SiC: 4H-SiC with 1 Al and 2 C added, and 2 Si removed, in charge state −1, structure 9f6bad was studied in PBEsol, where its E − E_initial equals -0.21 eV.

Si: silicon with 2 O and 2 P added, and 2 Si removed, in charge state +1, structure 7b6806 was studied in PBEsol, where its E − E_initial equals -0.73 eV.

TiN: the TiN(001) surface with 3 Al added and 1 N removed, structure ae3a79 was studied in PBEsol, where its E − E_initial equals 0.23 eV.

Within PBEsol, SiO2: α-quartz with 2 H added, in charge state +2, structure e2789e is found to have an E − E_initial of -0.75 eV.

ZrO2: monoclinic ZrO2 with 2 N and 3 H added, in charge state +1, structure ce037c was studied in PBEsol, where its E − E_initial equals -1.53 eV.

HfO2: polar orthorhombic HfO2 with 1 O, 1 Y and 2 H added, and 1 Hf removed, in charge state +1, structure 6b09b7 was studied in PBEsol, where its E − E_initial equals -0.42 eV.

Within PBEsol, GaN: GaN with 4 H added, structure 7e2d38 is found to have an E − E_initial of -4.31 eV.

Within PBEsol, C: diamond with 1 Si added and 2 C removed, structure 7636f7 is found to have an E − E_initial of -4.62 eV.

Within PBEsol, In2O3: In2O3 with 3 O removed, in charge state +2, structure 693f3b is found to have an E − E_initial of -0.27 eV.

AlN: AlN with 3 H added, in charge state +1, structure fff845 was studied in PBEsol, where its E − E_initial equals 0.77 eV.

BN: monolayer hexagonal BN with 2 N removed, structure e84acd was studied in PBEsol, where its E − E_initial equals -1.75 eV.

Al2O3: the α-Al2O3(0001) surface with 1 O and 3 H added, structure 43e8f7 was studied in PBEsol, where its E − E_initial equals -3.25 eV.

MgO: MgO with 2 B and 1 H added, and 2 Mg removed, in charge state +1, structure f6eee2 was studied in PBEsol, where its E − E_initial equals -0.33 eV.